With rev-vdW-DF2, we obtain for the elementary step CH2NCCH* + * → CHCNCH* + H* on Ru(10-11) a r(C···H) of the scissile bond in the transition structure of 1.58 Å, an imaginary frequency of the transition state (magnitude, rigid slab) of 779 1/cm, a net Bader charge of the adsorbate at the transition state of -0.91 e and an E_ZPE(TS) − E_ZPE(IS) of -0.17 eV.
Calculations on the elementary step Mo(CH2CHCHCH2)* + * → Mo(CH2CHCCH2)* + H* on Mo(110) with rev-vdW-DF2 yield a r(C···H) of the scissile bond in the transition structure of 1.66 Å, an imaginary frequency of the transition state (magnitude, rigid slab) of 969 1/cm, a net Bader charge of the adsorbate at the transition state of -1.30 e and an E_ZPE(TS) − E_ZPE(IS) of -0.15 eV.